At the r2SCAN ΔSCF on r2SCAN+rVV10 geometries level, a surface Mg atom (bonded to 5 O, and to Cl of the adsorbate; level with the adsorbate-free surface's top heavy atom) beside intact adsorbed SiMe3Cl on bare MgO(100) surface (θ = 0.71 nm⁻²) (remark: its lab check passed, but had no case like this; at best metastable, as a reacted form is lower) shows a Mg 2p3/2 binding energy shift relative to the substrate peak of 0.61 eV, an initial-state Mg 2p3/2 chemical shift referenced to the substrate signal of 0.45 eV and a final-state term of ΔE_B(Mg 2p3/2) relative to the substrate peak of 0.16 eV.